Crystal, Space group, System, Theory, Remark, Result
PdCu4In, F-43m, "neutral H interstitial, 24-atom cell", DFT-r2SCAN, -, max. displacement of host atoms 0.178 Å
monoclinic Ga2La5, C2/c, -, DFT-HSE06, -, density of electronic states g(E) within roughly 0.4 eV on either side of the Fermi level 0.895 states/eV per atom
hexagonal GaZnHf4N2, P-6m2, "neutral vacancy on the Ga sublattice, 32-site supercell, all Δμ = 0 relative to the elemental phases", DFT-r2SCAN, -, defect formation energy 3.14 eV
orthorhombic CdMg2S2Se, Cmc2_1, -, DFT-HSE06, -, V/N 24.6 Å³ per atom
Y6PdBi2, P31m, "neutral Bi vacancy, 27-atom cell, from the pure elements", DFT-HSE06, doubtful: it includes the strain energy of another functional's geometry, defect formation energy 3.59 eV
trigonal KAsSeO6, P312, -, HSE12s, -, computed E_gap 5.36 eV
Bi2O2S, Pnnm, "(001) surface, 7.6 Å film", vdW-DF3-opt1, -, computed lowest direct band-gap energy E_dir 1.740 eV
orthorhombic silver metagermanate, Cmc2_1, "(100) surface plane, film 9.7 angstroms in thickness", DFT-r2SCAN, -, CBM depth below vacuum 4.92 eV